Calculated properties

* Zr2ZnF11 in C2/c: DFT-r2SCAN (remark: has imaginary modes; without LO-TO splitting) top zone-centre optical mode 613 cm^-1
* tetragonal FeMnAs: DFT-r2SCAN (remark: without LO-TO splitting) top zone-centre optical mode 262 cm^-1